Calculated properties

With WC, we obtain for the (100) surface of Pd7GaAs2 in I4/mmm (5.9 Å film) a work function φ of 4.47 eV.
Calculations on a (110) slab of ScTa4Fe5 in P4/mmm (4.3 Å slab) with HISS (remark: doubtful) yield a work function φ of 4.39 eV.
Calculations on a (100) slab of Pt4Cu5 in I4/mmm (3.9 Å slab) with HSE06 yield a work function φ of 4.77 eV.
Calculations on a (101)-oriented film of WRh3Al2 (approximately 11 Å in thickness, {301}-oriented in the parent tetragonal frame, titanium in place of the outermost aluminum) with HSE06 yield a work function φ of 3.66 eV.
With r2SCAN, we obtain for a (11-20) slab of V4AuAlC2 in P-6m2 (5.8 Å slab) a work function φ of 4.08 eV.
With r2SCAN, we obtain for the (101) surface of Ba5CaMg4 in P4/mmm (12.7 Å film) a work function φ of 2.67 eV.
With LDA, we obtain for the (100) surface of MgMnSi in P4/nmm (5.7 Å film) a work function φ of 4.22 eV.
With AM05, we obtain for the (010) surface of Pd4CuSn in C2/m (17.2 Å film) a work function φ of 4.34 eV.
With PBEsol, we obtain for a substitutional chromium impurity at the copper site in a sheet of CuGeO3 (1 of 6 replaced) (remark: doubtful) a work function φ of 5.76 eV.
Calculations on a (010) slab of Sc3Co2Si4 in C2/m (7.8 Å slab) with LDA yield a work function φ of 4.14 eV.
Calculations on a (11-20) slab of Bi2SbTe in R-3m (11.5 Å slab) with PBEsol (remark: doubtful) yield a work function φ of 4.30 eV.
With HSE06, we obtain for the (010) surface of TaAu5 in Amm2 (8.4 Å film) (remark: doubtful: the cells may differ in a second way, such as a distortion that only some of them made, so their differences needn't come from the stated change) a work function φ of 4.81 eV.
With PBEsol, we obtain for the (100) surface of Fe3Pt in I4/mmm (7.3 Å film) a work function φ of 4.73 eV.
Calculations on a (11-20) slab of LaNiSb in P63/mmc (10.9 Å slab) with HSEsol (remark: doubtful: this k-mesh is coarse for a metal) yield a work function φ of 3.64 eV.
With TM, we obtain for a (010) slab of TaFeGe in Pnma (7.6 Å slab) a work function φ of 4.64 eV.
Calculations on a (010) slab of Hf2NiGe2 in C2/m (7.8 Å slab) with HSE06 yield a work function φ of 4.35 eV.
With r2SCAN, we obtain for a (0001)-oriented film of Li2NiO2 (approximately 10 Å thick, with Na on the outermost Li sites) a work function φ of 2.82 eV.
Calculations on a (001)-oriented film of MnAsSe (approximately 8 Å thick, indexed in the ordered unit cell, with P on the outermost As sites) with PBEsol yield a work function φ of 4.90 eV.
Calculations on a (10-10) slab of Fe2Co3Ga in P-3m1 (10.3 Å slab) with PBEsol yield a work function φ of 4.49 eV.
With PBEsol, we obtain for a (110)-oriented film of Zr5NO2 (approximately 10 Å thick, indexed in the ordered unit cell, with C on the outermost O sites) a work function φ of 3.29 eV.
Calculations on a (110) slab of TiPd2In in Fm-3m (4.5 Å slab) with r2SCAN+rVV10+SOC yield a work function φ of 4.35 eV.
With HSE12s, we obtain for the (11-20) surface of ZrTiB4 in P6/mmm (9.3 Å film) a work function φ of 4.23 eV.
With HSE06, we obtain for the (11-20) surface of HfZrN in P3m1 (11.3 Å film) a work function φ of 3.03 eV.
With r2SCAN+SOC, we obtain for the (100) surface of Sc2Pt2Ga in Immm (4.2 Å film) a work function φ of 3.97 eV.
With BLYP, we obtain for a (110) slab of Ir5Rh in Amm2 (5.8 Å slab) a work function φ of 4.34 eV.
With BEEF-vdW, we obtain for a (110) slab of Rb2NaRuF6 in Fm-3m (12.0 Å slab) a work function φ of 4.39 eV.
Calculations on a (001) slab of Ti6CO2 in Pnnm (8.9 Å slab) with HISS yield a work function φ of 2.89 eV.
Calculations on the (11-20) surface of Mn2ZnC in R-3m (7.0 Å film) with PBEsol yield a work function φ of 4.11 eV.
With PBEsol, we obtain for a (100) slab of BaIrNiSi2 in I-4m2 (8.0 Å slab) a work function φ of 3.24 eV.
With HISS, we obtain for a (11-20)-oriented film of V2AlC (with a thickness of about 7 Å, orientation given in the ordered crystal's own axes) a work function φ of 3.47 eV.
Calculations on a (100) slab of Ag7Cu2 in P-1 (14.4 Å slab) with HSE06 (remark: doubtful: a label or description may not fit the structure that was computed) yield a work function φ of 4.03 eV.
Calculations on a (001) slab of Hf5Ru6Sn in Immm (20.4 Å slab) with PBEsol yield a work function φ of 4.47 eV.